formula	space group	functional	unit-cell edge length a [Å]	lattice parameter c [Å]	crystal density [g cm⁻³]	mean NN distance [Å]	shortest Al–neighbor distance in the first coordination shell [Å]	maximum distance from Al to its first-shell neighbors [Å]
MgAlCH	P4/mmm	GGA-PBEsol	3.022	4.325	2.704	2.137	2.137	2.162